{"compound": "Sc3Ru3Ge2Si", "space_group": "P-62m", "system": "neutral Sc-on-Ru antisite, 27-atom cell, from the pure elements", "method": "DFT (r2SCAN)", "ΔEf [eV]": 1.40}
{"compound": "Co5NiS8", "space_group": "I-4m2, no. 119", "system": "neutral Ni-on-S antisite defect (next to 3 Co and 1 Ni), 28-site supercell, all Δμ = 0 relative to the elemental phases", "method": "DFT (r2SCAN)", "ΔEf [eV]": 3.49}
{"compound": "AgZnGaSe3", "space_group": "Cm", "system": "neutral Ga-on-Ag antisite, 36-atom cell, from the pure elements", "method": "DFT (LDA)", "remark": "doubtful: it includes the strain energy of another functional's geometry", "ΔEf [eV]": 0.62}
{"compound": "Ti5TaIr2", "space_group": "P-4m2, no. 115", "system": "neutral Ti-site vacancy (site 1 of 2), 32-site supercell, all Δμ = 0 relative to the elemental phases", "method": "PET-OMAD-S (machine-learned potential)", "ΔEf [eV]": 2.68}
{"compound": "HfPd5In4", "space_group": "P4/mmm, no. 123", "system": "neutral In-site vacancy (next to 6 In and 8 Pd), 40-site supercell, all Δμ = 0 relative to the elemental phases", "method": "DFT (r2SCAN)", "ΔEf [eV]": 1.58}
{"compound": "Zr2Rh2In", "space_group": "P4/mbm, no. 127", "system": "neutral native In interstitial, 30-site supercell, all Δμ = 0 relative to the elemental phases", "method": "hybrid DFT (HSE06)", "remark": "doubtful: it includes the strain energy of another functional's geometry", "ΔEf [eV]": 2.24}
{"compound": "beta-Si3N4", "space_group": "P63/m, no. 176", "system": "neutral N-site vacancy (site 1 of 2), 28-atom cell, N-rich growth conditions", "method": "DFT-PBEsol", "ΔEf [eV]": 5.83}
{"compound": "PdNi3B2", "space_group": "Fmm2, no. 42", "system": "neutral Pd-on-Ni antisite defect (site 2 of 2), 36-site supercell, all Δμ = 0 relative to the elemental phases", "method": "DFT (r2SCAN)", "ΔEf [eV]": 0.68}
{"compound": "Sr6Sn2O", "space_group": "P21/c, no. 14", "system": "neutral Sr-site vacancy (site 3 of 3), 36-site supercell, all Δμ = 0 relative to the elemental phases", "method": "hybrid DFT (HSE06)", "remark": "doubtful: it includes the strain energy of another functional's geometry", "ΔEf [eV]": 0.74}
{"compound": "Hf3Rh4In", "space_group": "R-3m", "system": "neutral Hf vacancy (14-fold site), 32-atom cell, from the pure elements", "method": "AM05", "remark": "doubtful: it includes the strain energy of another functional's geometry", "ΔEf [eV]": 2.91}
{"compound": "HfTiMoNi", "space_group": "F-43m", "system": "neutral Hf vacancy, 32-atom cell, from the pure elements", "method": "hybrid DFT (HSE06)", "remark": "doubtful: it includes the strain energy of another functional's geometry", "ΔEf [eV]": 4.13}
{"compound": "ScNi5Ga7", "space_group": "C2, no. 5", "system": "neutral Ni-site vacancy (next to 6 Ga and 4 Ni), 26-site supercell, all Δμ = 0 relative to the elemental phases", "method": "DFT (LDA)", "remark": "doubtful: it includes the strain energy of another functional's geometry", "ΔEf [eV]": 1.62}
{"compound": "Ag5Zn2Ga4", "space_group": "P-1, no. 2", "system": "neutral Ag-site vacancy (site 3 of 3), 33-site supercell, all Δμ = 0 relative to the elemental phases", "method": "SOGGA", "remark": "doubtful: it includes the strain energy of another functional's geometry", "ΔEf [eV]": 0.92}
{"compound": "Ti2Pt2NiCuZn2", "space_group": "P-4m2, no. 115", "system": "neutral Zn-site vacancy, 32-site supercell, all Δμ = 0 relative to the elemental phases", "method": "AM05", "remark": "doubtful: it includes the strain energy of another functional's geometry", "ΔEf [eV]": 2.12}
{"compound": "HfZrTaSe6", "system": "neutral Hf vacancy in a sheet, 36-atom cell, from the pure elements", "method": "r2SCAN-L", "remark": "doubtful: it includes the strain energy of another functional's geometry", "ΔEf [eV]": 3.68}
{"compound": "Y3AuAl3Si2", "space_group": "P31m, no. 157", "system": "neutral native Si interstitial, 27-site supercell, all Δμ = 0 relative to the elemental phases", "method": "rMS-RPBEl", "remark": "doubtful: it includes the strain energy of another functional's geometry", "ΔEf [eV]": 3.23}